Calculations on a Si₂Ge-back-bonded Ge dangling bond near the interface of SiO2 with strain-free Si0.75Ge0.25(001) (1.4 Å into the Si0.75Ge0.25 from interface 1, total charge 0, reaction: Ge• + HF → Ge-F + H) with r²SCAN (remark: one path at one site in one model; the released atom ends up bonded, not free; not checked against measurements) yield a formation energy of the initial state from the neutral dangling bond and gas-phase HF of -0.16 eV, an ETS relative to neutral DB + HF(g) of 1.49 eV and an EFS relative to neutral DB + HF(g) of 0.38 eV.
With RPBE, we obtain for a Ge dangling bond (backed by two Ge and one Si) near the interface of SiO2 on relaxed Si0.25Ge0.75(001) (0.5 Å into the Si0.25Ge0.75 from interface 2, total charge 0, reaction: Ge• + HF → Ge-F + H) (remark: one path at one site in one model; the released atom ends up bonded, not free; not checked against measurements) a formation energy of the initial state from the neutral dangling bond and gas-phase HF of 0.32 eV, an ETS relative to neutral DB + HF(g) of 1.44 eV and an EFS relative to neutral DB + HF(g) of 0.24 eV.
Calculations on a Si₂Ge-back-bonded Ge dangling bond near the interface of SiO2 with strain-free Si0.5Ge0.5(001) (1.4 Å into the Si0.5Ge0.5 from interface 1, total charge 0, reaction: Ge• + HF → Ge-F + H) with HSE (remark: one path at one site in one model; the released atom ends up bonded, not free; not checked against measurements) yield a formation energy of the initial state from the neutral dangling bond and gas-phase HF of -0.06 eV, an ETS relative to neutral DB + HF(g) of 1.74 eV and an EFS relative to neutral DB + HF(g) of 0.59 eV.